Computed values

We ran ωB97M-V//ωB97X-D3(BJ) on gaseous RhHCl2 and found that its S–T gap (E$_{singlet}$ − E$_{triplet}$) is 7.8 kJ/mol.

When a freestanding Hf$_{0.5}$Zr$_{0.5}$O$_{2}$ membrane with (001) faces and 6 cation layers, derived from the monoclinic P21/c polymorph (Hf and Zr in alternate planes, with 2 H2O taken up on each face per 27 Å² cell) is calculated with r²SCAN+rVV10 (remark: not checked against measurements; sensitive to the arrangement of H), the absolute difference in E$_{vac}$ between the top and bottom surfaces is 0.25 eV and the shift in bulk-based ionization potential from the bare-slab value (averaged over both surfaces) is -1.35 eV.